First-principles data

Compound & Space group & System & Functional & Result & measured \\
\hline
ScIn$_{2}$Ga$_{2}$N$_{5}$ & Imm2 & - & r²SCAN & electron effective mass 0.17 m_e & - \\
CdAg & P4/nmm & in the unit cell of AuAg & r²SCAN & resistivity at 300 K 3.2 μΩ cm & unstrained CdAg (Pm-3m): resistivity = 6.6 μΩ cm (298 K) \\